Computed values

| compound | system | functional | remark | isotropic hyperfine parameter a for In-115 [MHz] | ¹¹⁵In HFCC (smallest-magnitude principal component) [MHz] | A_mid(¹¹⁵In) (hyperfine principal value of intermediate magnitude) [MHz] | principal value of A(¹¹⁵In) with the largest magnitude [MHz] |
|---|---|---|---|---|---|---|---|
| amorphous InGaZnO4 quenched at 3 K/ps | In atom (neighbours O at 2.06, 2.11, 2.13, 2.20, 2.26 and 2.39 Å; nearest metal In at 3.07 Å; 5.12 Å from the defect) at an O vacancy (charge +1; the missing O was bonded to 1 In, 1 Ga and 2 Zn; nearest metals Ga at 1.8 Å, Zn at 2.1 Å, Zn at 2.5 Å, In at 2.6 Å and Ga at 3.5 Å) | DFT-r2SCAN | not checked against measurements; a learned potential made the glass; it may ionize in a larger cell; this method's Ga and In couplings were 30 to 70% too small in two measured radicals; the isotropic part lacks core polarization; this form is never the stable one in HSE06 | 98.0 | 96.0 | 96.0 | 102 |